First-principles data

formula & symmetry & theory & per-atom electron population of the occupied Bi(6s) states & barycentre of the filled part of the Bi 6s band referenced to the Fermi energy [eV] & per-atom electron population of the occupied Bi(6p) states & per-atom electron population of the occupied Te(5s) states & barycentre of the filled part of the Te 5s band referenced to the Fermi energy [eV] & per-atom electron population of the occupied Te(5p) states \\
\hline
Bi3Te4 & Cmmm & r2SCAN+rVV10 & 2.0 & -11.42 & 2.7 & 1.9 & -11.40 & 4.3 \\